First-principles data

Task: estimate the DFT (r2SCAN) result for Ba2Mg3Ga (R-3m).
Answer: formation energy -0.17 eV/atom

Task: estimate the DFT (PBEsol) result for CdHg2Zn3Se6 (Pmm2) (remark: without LO-TO splitting).
Answer: highest zone-center phonon frequency 221 cm-1

Task: estimate the DFT (r2SCAN) result for NiIn2 (Fm-3m) (in the unit cell of AuIn2).
Answer: calculated band gap 0.00 eV

Q: What does DFT (LDA) give for CaAgSI (R-3m)?
A: The lowest optical phonon at the zone centre (negative if imaginary) is 33.03 cm⁻¹.

Task: estimate the DFT (r2SCAN) result for MgLu2HfO6 (R-3).
Answer: density 8.623 g/cm³, mean distance to the nearest neighbour 2.105 Å, lattice constant a 5.545 Å, lattice constant c 14.07 Å and mean distance from the Lu site to its 3 nearest neighbours 2.167 Å

Task: estimate the DFT (PBEsol) result for AgZn2AlSe4 (I-42m).
Answer: volume 23.2 Å³/atom

Q: What does optB88-vdW give for Y3Sc2Al2N7 (R-3m)?
A: The calculated band gap is 0.24 eV.

Task: estimate the DFT (r2SCAN) result for SrAl2O4 (C2).
Answer: static dielectric constant 10.7

Q: What does r2SCAN+rVV10 give for BaOCl (C2/m) (remark: doubtful: it includes the strain energy of another functional's geometry)?
A: The formation energy is -2.54 eV/atom.

Task: estimate the DFT (r2SCAN) result for hexagonal nickel nitride ((10-10) plane strained biaxially by +2.4%).
Answer: lowest optical phonon at the zone centre (negative if imaginary) 131.8 cm⁻¹

Task: estimate the DFT (LDA) result for Ta4WRe (P4/mmm).
Answer: volume 16.3 Å³/atom

Q: What does DFT (PBEsol) give for Fr2KScI6 (Fm-3m) (remark: doubtful)?
A: The hole mass (harmonic mean over directions) is 1.120 m_e.

Task: estimate the mBJ result for ScPbIO6 (P312).
Answer: hole mass (harmonic mean over directions) 0.775 m_e

Q: What does DFT (PBEsol) give for Co2Zn2Ge (P-3m1) (uniaxial [11-20] strain of -2.4%, laterally clamped)?
A: The density of states within about 0.2 eV of the Fermi level is 0.615 states/eV per atom, the energy relative to the unstrained cell is 6.322 meV/atom and the uniaxial stress, positive in tension is -6.492 GPa.

Task: estimate the OFR2 result for Ca2Rh2Zn (Immm).
Answer: formation energy -0.42 eV/atom

Q: What does DFT (PBEsol) give for Zr2TaSi6 (C222)?
A: The calculated band gap is 0.00 eV.

Task: estimate the DFT (PBEsol) result for half-Heusler LuPtBi (F-43m).
Answer: density of states within about 0.2 eV of the Fermi level 0.066 states/eV per atom, shear modulus (Hill average) 45.08 GPa, Young's modulus (Hill average) 118.2 GPa, elastic constant C11 161.8 GPa, elastic constant C12 75.20 GPa and elastic constant C44 46.30 GPa

Task: estimate the DFT (r2SCAN) result for Ge3SeTe2 (C2/c) (remark: doubtful: the gap is so narrow that the bands may be inverted).
Answer: mean electron effective mass 0.04 m_e

Q: What does DFT (r2SCAN) give for NbV2 (Fd-3m)?
A: The density is 7.151 g/cm³, the mean distance to the nearest neighbour is 2.664 Å, the lattice constant a is 7.126 Å and the mean distance from the Nb site to its 16 nearest neighbours is 2.987 Å.

Q: What does PET-OMAD-S (machine-learned potential) give for Zr3Nb3N4 (R32) (remark: without LO-TO splitting)?
A: The highest zone-center phonon frequency is 611 cm-1.

Q: What does rigid-ion Morse (force field) give for strontium orthosilicate (Sr2SiO4) (I4/mmm)?
A: The bulk modulus is 132 GPa.

Q: What does BEEF-vdW give for HfSiC2 (Pmn21)?
A: The density of states within about 0.2 eV of the Fermi level is 0.166 states/eV per atom.

Task: estimate the DFT (LDA) result for SrAl2S2Se2 (Cccm).
Answer: formation energy -1.43 eV/atom

Task: estimate the WC result for Al2NP (Pmc21) (at p = 12 GPa).
Answer: volume 13.6 Å³/atom

Q: What does PET-OMat-S+D3(BJ) (machine-learned potential) give for germanium(IV) fluoride (GeF4) (I-43m) (at p = 6 GPa)?
A: The lowest optical phonon at the zone centre (negative if imaginary) is 147.5 cm⁻¹.

Q: What does DFT (r2SCAN) give for Be2Cd2HgS5 (R3m)?
A: The hole mass (harmonic mean over directions) is 0.462 m_e.

Task: estimate the hybrid DFT (HSE06) result for aluminum antimonate (AlSbO4) (P21).
Answer: formation energy -1.93 eV/atom

Q: What does DFT (LDA) give for cubic YOH (F-43m)?
A: The mean electronic relative permittivity is 4.939, the long-wavelength refractive index (mean over directions) is 2.222 and the birefringence (extraordinary less ordinary index) is 0.000.

Task: estimate the DFT (PBEsol) result for HfZr2SnC4 (P3m1).
Answer: elastic Debye temperature 349.1 K

Q: What does DFT (PBEsol) give for TiMo5 (P4/mmm)?
A: The Drude plasma energy (mean over directions) is 6.652 eV, the Drude plasma energy (in the basal plane) is 6.927 eV, the Drude plasma energy (along c) is 6.065 eV, the resistivity times mean free path, ρλ (mean over directions) is 8.462 10⁻¹⁶ Ω m², the resistivity times mean free path, ρλ (in the basal plane) is 7.967 10⁻¹⁶ Ω m² and the resistivity times mean free path, ρλ (along c) is 9.665 10⁻¹⁶ Ω m².

Task: estimate the DFT (PBEsol) result for TaZr2S5Se (P3m1).
Answer: density of states within about 0.2 eV of the Fermi level 0.470 states/eV per atom

Task: estimate the DFT (r2SCAN) result for MgLaNO (Pmc21).
Answer: lattice constant a 3.980 Å, lattice constant b 6.029 Å, lattice constant c 5.466 Å, density 4.893 g/cm³ and mean distance to the nearest neighbour 2.122 Å